{"compound": "amorphous HfO₂ with 6.7 OH groups/nm²", "system": "surface O atom (bonded to H and Hf, and to Hf of the adsorbate; accepting an H bond from O; 2.1 Å below the adsorbate-free surface's top heavy atom) beside the adsorbed product of the step O-Hf(NMe2)3* + H2O → O-Hf(NMe2)2(OH)* + HNMe2 (earlier: Hf(NMe2)4 binds at O-H and loses NMe2 as HNMe2), areal coverage of 0.84 per square nanometer", "method": "r2SCAN+rVV10", "remark": "one small patch, and a learned potential made the glass; the product may have lower forms", "d_O-H [Å]": 0.97, "d_O-Hf [Å]": 2.27, "substrate–adsorbate bond distance d(O–Hf) [Å]": 2.18, "accepted H-bond length (H···acceptor, O donor) [Å]": 1.83}
{"compound": "aqueous [Au(C2H7NO)(OH)]", "system": "linear, singlet, ligand bound by 1 amine N, protonated at alcohol O; ligand, in any protonation state: ethanolamine", "method": "ωB97M-V/SMD//B3LYP-D4 with no outer waters", "Wiberg bond index between Au and the amine N of the ligand": 0.39, "bond order between gold and coordinated OH⁻ from Wiberg analysis": 0.43}
{"compound": "otherwise clean InAs(111)B-2×2", "system": "reaction CH3* → CH3(g) (desorption of a radical) at a surface As adatom, an adjacent As free of adsorbates, cell area 1.92 nm²", "method": "r2SCAN+rVV10", "remark": "not checked against measurements", "desorption energy [eV]": 0.92}
{"compound": "amorphous In₂O₃", "system": "O atom (bonded to 3 In; 2.71 Å from the defect) at an O vacancy (charge 0; the missing O was bonded to 4 In; nearest metals In at 2.0 Å, In at 2.2 Å, In at 2.5 Å, In at 2.5 Å and In at 3.4 Å)", "method": "LAK on r2SCAN geometries", "remark": "such values missed their lab check; a learned potential made the glass; it may ionize in a larger cell", "¹⁷O QCC (C_Q) [MHz]": 4.06}
{"compound": "a-In-Ga-O (cation ratio In:Ga = 1:5)", "system": "O atom (bonded to 1 In and 2 Ga; 3.32 Å from the defect) at an O vacancy (charge +2; the missing O was bonded to 3 Ga; nearest metals Ga at 1.9 Å, Ga at 1.9 Å, Ga at 2.0 Å, Ga at 3.5 Å and Ga at 3.6 Å)", "method": "r²SCAN", "remark": "such values missed their lab check; a learned potential made the glass", "¹⁷O QCC (C_Q) [MHz]": 5.60, "quadrupolar asymmetry parameter ηQ": 0.36}
{"compound": "(111)-oriented gold with a clean surface", "system": "etch step Cl2(g) → Cl (on 2 Au) + Cl (on 3 Au) (Cl2 breaking its Cl-Cl bond), in-plane supercell area: 1.16 nm2", "method": "rev-vdW-DF2//r2SCAN+rVV10", "remark": "not checked against measurements; a structure isn't fully relaxed", "reaction barrier with respect to the path's starting point [eV]": 0.03, "transition state energy with respect to the separated reactants [eV]": -0.46, "reverse activation barrier, Ea,rev [eV]": 1.67, "largest cumulative energy rise between any state and a later one on the reaction pathway [eV]": 0.03}
{"compound": "a-In-Zn-O (cation ratio In:Zn = 2:1)", "system": "In atom (with a share of the trapped electrons; neighbours O at 2.10, 2.10 and 2.14 Å; nearest metal In at 2.84 Å; 1.42 Å from the defect) at an O vacancy (charge 0; the missing O was bonded to 4 In; nearest metals In at 1.4 Å, In at 2.0 Å, In at 2.4 Å, In at 2.8 Å and Zn at 3.7 Å)", "method": "HSE06 ΔSCF on r2SCAN geometries", "remark": "not checked against measurements; a learned potential made the glass", "In 3d core-level binding energy shift relative to the In average in the defect-free film [eV]": 0.12}
{"compound": "Nd/Al co-doped CaTiO₃ perovskite (6 Nd replacing Ca and 6 Al replacing Ti per 8 f.u.)", "system": "one quasi-random supercell, relaxed to zero stress, SG Pm", "method": "HSE06 on r2SCAN+rVV10 geometries", "remark": "not checked against measurements; 4f levels left out", "computed band-gap energy [eV]": 4.49}
{"compound": "supported Fe_6 cluster on bare MgO(100)", "system": "lowest-energy isomer identified, without surface reaction", "method": "rev-vdW-DF2", "remark": "the same calculation in r2SCAN+rVV10 missed its lab check", "cluster binding energy per atom vs. separated adatoms on the surface (positive = bound) [eV]": 1.66, "E_(N−1) + E1 − EN (adsorbed clusters and isolated adatom) [eV]": 2.33, "energy per atom relative to the bulk metal [eV]": 1.93, "per-atom atomization energy of the supported cluster, to free atoms and the bare surface [eV]": 3.11, "energy cost of dividing into two surface-bound clusters with 3 and 3 atoms [eV]": 3.65}
{"compound": "amorphous InGaZnO₄ with a surface OH density of 6.9 nm⁻²", "system": "reaction O-H* + ZrCp(NMe2)3 → O-Zr(C5H5)(NMe2)2* + HNMe2 (first ligand exchange), computational cell spanning 1.16 nm^2", "method": "r2SCAN+rVV10", "remark": "one patch of a glass that a learned potential made", "Hirshfeld charge on the reacting H atom in the transition state [e]": 0.07, "Hirshfeld charge on the reacting Zr atom in the transition state [e]": 0.93, "Hirshfeld charge on the reacting N atom in the transition state [e]": -0.19, "slab HOMO energy vs. vacuum after reaction (any gas-phase product removed) [eV]": -5.13, "energy of the slab's lowest unoccupied state relative to the vacuum level after reaction and removal of any gas-phase product [eV]": -3.34}
{"compound": "surface reaction (CH₃)₂NNH₂(ads) → N(CH₃)₂(ads) + NH₂(ads) on NH-covered Ir(111) (7.8 NH per nm²)", "system": "periodic surface cell of 1.03 square nanometres", "method": "RPBE//rev-vdW-DF2", "remark": "the layer has a lower arrangement that the search missed", "energy barrier for the surface reaction from the adsorbed initial state [eV]": 1.80}
{"compound": "wurtzite GaN", "space_group": "P63mc", "system": "Ce on Ga's site, charge +1, no free-carrier scattering, averaged over directions", "method": "r2SCAN + T-matrix and Boltzmann transport", "remark": "this method missed its lab check on dopants that give free carriers; the defect's scattering is probably a little low", "300 K lattice thermal conductivity at a defect density of 1E17 cm-3 [W/m·K]": 239, "300 K lattice thermal conductivity at a defect density of 1E18 cm-3 [W/m·K]": 226, "300 K lattice thermal conductivity at a defect density of 1E19 cm-3 [W/m·K]": 180, "kph (300 K, defect conc. 1e20 cm⁻³) [W/m·K]": 88.5, "lattice part of the thermal conductivity at 300 K with 1 × 10²¹ defects per cm³ [W/m·K]": 25.5}
{"compound": "a-In-Ga-O (cation ratio In:Ga = 1:2)", "system": "O atom (bonded to 1 In and 2 Ga; 2.67 Å from the defect) at an O vacancy with one H 2.3 Å away (charge -1; as H on metal; the missing O was bonded to 1 In and 3 Ga; the metals nearest to the vacant site are Ga at 1.6 Å, Ga at 1.7 Å, Ga at 2.3 Å, In at 2.7 Å and Ga at 3.3 Å)", "method": "r²SCAN", "remark": "not checked against measurements; a learned potential made the glass; metals trap two of the electrons, and in HSE06 such forms are almost never as stable as charge +1; without the cell's charged background, about 0.2 eV higher per unit of positive charge; with the core hole its sign may differ", "ΔEB(O 1s, initial state) with respect to the pristine-film O average [eV]": -0.27, "ΔEB(O 1s, initial state) with respect to the same site in the defect-free cell [eV]": -0.49}
{"compound": "amorphous ZrO2 on amorphous SiO2", "system": "O atom (bonded to 3 Zr at 2.03 to 2.22 Å; 1.6 Å from the defect's centre; 1.9 Å into the amorphous ZrO2 from the interface) at an O vacancy (charge +2; 2.8 Å into the amorphous ZrO2 from the interface) in a stack", "method": "HSE", "remark": "one small model of the interface; includes a wider rearrangement of the stack; atoms move off their sites", "ground-state IAO charge of O [e]": -0.80}
{"compound": "Al(CH₃CH(CH₂)CH₃)F₂* → AlF₂* + CH₃CH(CH₂)CH₃* on the Al-terminated D0_23-ZrAl₃(110) surface", "method": "rev-vdW-DF2", "remark": "this method missed its lab check", "energy barrier for the surface reaction from the adsorbed initial state [eV]": 0.57, "saddle-point energy with respect to the gaseous reactant [eV]": -1.59}
{"compound": "o-Hf₀.₅Zr₀.₅O₂(100)/a-SiO₂ heterostructure", "system": "O atom (bonded to 1 Si at 1.64 Å, 1 Hf at 2.16 Å and 1 Zr at 2.21 Å; 3.0 Å from the defect's centre; 0.1 Å into the orthorhombic Hf0.5Zr0.5O2 from the interface) at an O vacancy with added H (charge +1; 0.8 Å into the orthorhombic Hf0.5Zr0.5O2 from the interface) in a stack", "method": "PBEsol ΔSCF on HSE06 geometries", "remark": "atoms' shifts narrowly missed their lab check; one small model of the interface; the alloy is an ordered stand-in", "chemical shift of the O 1s line relative to its mean in defect-free orthorhombic Hf₀.₅Zr₀.₅O₂ [eV]": 0.78, "initial-state (ground-state) contribution to the O 1s CLS vs. the mean line in pristine orthorhombic Hf₀.₅Zr₀.₅O₂ [eV]": 0.16, "final-state part of the O 1s CLS vs. the mean line in the interior of defect-free o-Hf₀.₅Zr₀.₅O₂ [eV]": 0.62}